Simulation summary

Calculations on Y4P2Se [R-3m, no. 166] with r2SCAN+rVV10 yield an average Bader volume per Y atom of 20.8 Å^3, an average Bader volume per P atom of 30.9 Å^3 and an average Bader volume per Se atom of 31.2 Å^3.

Calculations on ordered Hf0.5Zr0.5Pd2Zn [P4/mmm, no. 123] with r2SCAN meta-GGA yield an average Bader volume per Hf atom of 12.8 Å^3, an average Bader volume per Zr atom of 12.9 Å^3, an average Bader volume per Pd atom of 19.3 Å^3 and an average Bader volume per Zn atom of 13.2 Å^3.

Calculations on Ti5Fe4Ag [P4/mmm, no. 123] with r2SCAN meta-GGA yield an average Bader volume per Ti atom of 10.3 Å^3, an average Bader volume per Fe atom of 16.7 Å^3 and an average Bader volume per Ag atom of 21.6 Å^3.

Calculations on Mg5Rh2AgIn2 [P4/mbm] with r2SCAN meta-GGA yield an average Bader volume per Mg atom of 6.9 Å^3, an average Bader volume per Rh atom of 31.4 Å^3, an average Bader volume per Ag atom of 35.1 Å^3 and an average Bader volume per In atom of 27.9 Å^3.

Calculations on C10H6N2O2 [P-1, no. 2] with r2SCAN+rVV10 yield an average Bader volume per C atom of 9.6 Å^3, an average Bader volume per H atom of 6.0 Å^3, an average Bader volume per O atom of 14.7 Å^3 and an average Bader volume per N atom of 22.5 Å^3.

With r2SCAN+rVV10, we obtain for Ba2LaGaS5 [P-1, no. 2] an average Bader volume per Ba atom of 26.7 Å^3, an average Bader volume per La atom of 21.2 Å^3, an average Bader volume per Ga atom of 12.0 Å^3 and an average Bader volume per S atom of 32.0 Å^3.

With r2SCAN meta-GGA, we obtain for Sr2MgAg3Al4 [P-4m2, no. 115] an average Bader volume per Sr atom of 19.8 Å^3, an average Bader volume per Mg atom of 8.2 Å^3, an average Bader volume per Ag atom of 31.9 Å^3 and an average Bader volume per Al atom of 20.7 Å^3.

Calculations on Cr4SnTe8 [R-3m, no. 166] with r2SCAN+rVV10 yield an average Bader volume per Cr atom of 12.1 Å^3, an average Bader volume per Sn atom of 23.7 Å^3 and an average Bader volume per Te atom of 37.7 Å^3.

With r2SCAN meta-GGA, we obtain for Co5Ni3 [I-4m2, no. 119] an average Bader volume per Co atom of 10.5 Å^3 and an average Bader volume per Ni atom of 10.8 Å^3.

With r2SCAN meta-GGA, we obtain for DyFe2Ge2 [I4/mmm, no. 139] an average Bader volume per Dy atom of 16.3 Å^3, an average Bader volume per Fe atom of 13.6 Å^3 and an average Bader volume per Ge atom of 19.8 Å^3.

With r2SCAN meta-GGA, we obtain for Cs2KLuF6 [Fm-3m, no. 225] an average Bader volume per Cs atom of 36.2 Å^3, an average Bader volume per K atom of 18.0 Å^3, an average Bader volume per Lu atom of 11.6 Å^3 and an average Bader volume per F atom of 17.2 Å^3.

Calculations on MgMnIr2 [P4/mmm, no. 123] with r2SCAN meta-GGA yield an average Bader volume per Mg atom of 4.8 Å^3, an average Bader volume per Mn atom of 9.2 Å^3 and an average Bader volume per Ir atom of 21.4 Å^3.

With r2SCAN+rVV10, we obtain for AlPSe4 [I222, no. 23] an average Bader volume per Al atom of 6.2 Å^3, an average Bader volume per P atom of 14.8 Å^3 and an average Bader volume per Se atom of 36.6 Å^3.

With r2SCAN meta-GGA, we obtain for Mg3Pd4Zn4 [I4/mmm, no. 139] an average Bader volume per Mg atom of 5.7 Å^3, an average Bader volume per Pd atom of 22.4 Å^3 and an average Bader volume per Zn atom of 15.0 Å^3.

With r2SCAN meta-GGA, we obtain for K2MnRh2S6 [C2/m, no. 12] an average Bader volume per K atom of 21.2 Å^3, an average Bader volume per Mn atom of 9.4 Å^3, an average Bader volume per Rh atom of 14.2 Å^3 and an average Bader volume per S atom of 25.1 Å^3.

With r2SCAN+rVV10, we obtain for Cs2YbInI6 [Fm-3m, no. 225] an average Bader volume per Cs atom of 45.7 Å^3, an average Bader volume per Yb atom of 16.6 Å^3, an average Bader volume per In atom of 23.4 Å^3 and an average Bader volume per I atom of 54.2 Å^3.

With r2SCAN meta-GGA, we obtain for CsPtO3 [P63/mmc] an average Bader volume per Cs atom of 35.7 Å^3, an average Bader volume per Pt atom of 12.7 Å^3 and an average Bader volume per O atom of 15.3 Å^3.

With r2SCAN+rVV10, we obtain for C20H16Br2 [P-1, no. 2] an average Bader volume per C atom of 10.6 Å^3, an average Bader volume per H atom of 6.4 Å^3 and an average Bader volume per Br atom of 34.9 Å^3.

With r2SCAN meta-GGA, we obtain for Sc3RhN [Cmcm, no. 63] an average Bader volume per Sc atom of 11.7 Å^3, an average Bader volume per Rh atom of 30.8 Å^3 and an average Bader volume per N atom of 14.6 Å^3.

With r2SCAN meta-GGA, we obtain for ZnGa12Al6 [R-3, no. 148] an average Bader volume per Zn atom of 17.1 Å^3, an average Bader volume per Ga atom of 20.9 Å^3 and an average Bader volume per Al atom of 13.9 Å^3.

Calculations on Ti6Co2Zn [Immm] with r2SCAN meta-GGA yield an average Bader volume per Ti atom of 13.1 Å^3, an average Bader volume per Co atom of 19.0 Å^3 and an average Bader volume per Zn atom of 21.7 Å^3.

With r2SCAN meta-GGA, we obtain for Pt5AlSn [P4/mmm, no. 123] an average Bader volume per Pt atom of 19.2 Å^3, an average Bader volume per Al atom of 5.0 Å^3 and an average Bader volume per Sn atom of 16.1 Å^3.

With r2SCAN meta-GGA, we obtain for LiSrPdP2 [I-4m2, no. 119] an average Bader volume per Li atom of 3.3 Å^3, an average Bader volume per Sr atom of 17.4 Å^3, an average Bader volume per Pd atom of 20.8 Å^3 and an average Bader volume per P atom of 23.2 Å^3.

With r2SCAN meta-GGA, we obtain for ScHf3Zn4 [Pmmm, no. 47] an average Bader volume per Sc atom of 11.8 Å^3, an average Bader volume per Hf atom of 17.0 Å^3 and an average Bader volume per Zn atom of 19.9 Å^3.